Computed values

## a-Al2O3/a-InGa3Zn2O8 stack, O atom (bonded to 2 Al at 1.74 to 1.82 Å and 1 Ga at 1.83 Å; 4.8 Å from the defect's centre; 0.2 Å into the amorphous Al2O3 from the interface) at an O vacancy (charge 0; 0.2 Å into the amorphous InGa3Zn2O8 from the interface) in a stack
r2SCAN ΔSCF on HSE06 geometries results
remark: atoms' shifts narrowly missed their lab check; one small model of the interface
core-level O 1s binding-energy shift (relative to the mean line inside the amorphous Al2O3 without the defect): -0.01 eV

## CaF2 [Fm-3m], Na on Ca's site, net spin 2 μB at charge +1 and 1 μB at charge 0
DD-r2SCAN results
remark: one vibration describes it poorly; such values missed their lab check
Huang Rhys factor (charge +1, from the geometry of charge 0): 53
effective phonon energy (charge +1, along the +1/0 configuration coordinate): 46 meV
Huang Rhys factor (charge 0, from the geometry of charge +1): 100
effective phonon energy (charge 0, along the +1/0 configuration coordinate): 34 meV
emission width at 0 K (electron capture at charge +1): 1.02 eV

## amorphous In-Ga-O with In:Ga = 1:2, Ga atom (bonded to 5 O at 1.87 to 2.06 Å), defect-free, quenched sample 5
r2SCAN with semicore states results
remark: such values missed their lab check; a learned potential made the glass
quadrupole coupling C_Q of ⁷¹Ga: -11.7 MHz

## Si–C bond cleavage by aqueous HF2⁻ in the low-k organosilicate cluster model Si(CH3)(OH)2-CH3, 3 further explicit waters, etchant at 1 mol/L, associative path
LC-ωPBE-D3(BJ)/SMD//B3LYP-D4 results
remark: this method missed its lab check; the change with temperature is unreliable
log10 of the Eyring rate per bond in s⁻¹ (80 °C, 1 mol/L of etchant): -13.3